When NaCo5O3F5 [Cm] (-1.5% uniaxial strain along [010]) is calculated with PBE (remark: not the ground state), the total magnetic moment per atom is 1.1 μB/atom.
When RhCo [R-3m] (at 12 GPa) is calculated with PBEsol, the total magnetic moment per atom is 0.9 μB/atom.
We ran PBE on Mn2Fe2PdNi3 [Pmmm] (-1.5% uniaxial strain along [010]) and found that its total magnetic moment per atom is 1.8 μB/atom.
We ran PW91 on CuCd₂ZnO₄ [P3m1, trigonal] and found that its total magnetic moment per atom is 0.1 μB/atom.
When Fe5Co2Pd2Pt [Amm2] is calculated with PBEsol, the total magnetic moment per atom is 1.8 μB/atom.
When SmCo₂Al₃ [P6/mmm, hexagonal] (+1.5% biaxial strain in the (0001) plane) is calculated with WC, the total magnetic moment per atom is 1.0 μB/atom.
When C14 NbFe₂ is calculated with r2SCAN, the total magnetic moment per atom is 1.4 μB/atom.
We ran PBEsol on AuNiO₂ [P6₃/mmc, hexagonal] (-1.5% uniaxial strain along [1-100]) and found that its total magnetic moment per atom is 0.2 μB/atom.